1. Hf5In (P4/mmm, No. 123), (110) face, 6.6 Å slab: DFT (PBEsol) density of states within about 0.2 eV of the Fermi level 1.082 states/eV per atom
2. Nb4Ru5Ni (C2/m), (110) surface, 8.0 Å film: SG4 density of states within about 0.2 eV of the Fermi level 0.876 states/eV per atom
3. B2MoSc (Amm2, No. 38), (010) face, 4.9 Å slab: DFT (PBEsol) density of states within about 0.2 eV of the Fermi level 0.924 states/eV per atom
4. Ag4Al2La (I4/mmm, No. 139), (100) face, 10.4 Å slab: hybrid DFT (HSE06) (remark: doubtful) density of states within about 0.2 eV of the Fermi level 0.406 states/eV per atom